Calculations on Zn4SnS6 (C222) with r²SCAN, static, by perturbation theory yield a powder-averaged static d of 14.21 pm/V and a largest static d for like polarisations of 19.42 pm/V.

Calculations on B2O3NH3 (P1) with r²SCAN, static, by perturbation theory yield a powder-averaged static d of 1.09 pm/V and a largest static d for like polarisations of 1.59 pm/V.

With r²SCAN, static, by perturbation theory, we obtain for Nb(BO3)(TeO3) (P3) a powder-averaged static d of 9.52 pm/V and a largest static d for like polarisations of 12.43 pm/V.

Calculations on Dy2ZnTiO6 (Pm) with r²SCAN, static, by perturbation theory yield a powder-averaged static d of 4.24 pm/V and a largest static d for like polarisations of 6.67 pm/V.

With r²SCAN, static, by perturbation theory, we obtain for Rb2W3O9(TeO3) (P31c) a powder-averaged static d of 6.87 pm/V and a largest static d for like polarisations of 9.30 pm/V.

Calculations on BiVTeO6 (P-421m) with r²SCAN, static, by perturbation theory yield a powder-averaged static d of 14.42 pm/V and a largest static d for like polarisations of 19.70 pm/V.

Calculations on (PH4)Cl·3HF (R3) with r²SCAN, static, by perturbation theory yield a powder-averaged static d of 1.51 pm/V and a largest static d for like polarisations of 2.24 pm/V.

With r²SCAN, static, by perturbation theory, we obtain for CdZnS2 (I-42d) a powder-averaged static d of 10.22 pm/V and a largest static d for like polarisations of 13.96 pm/V.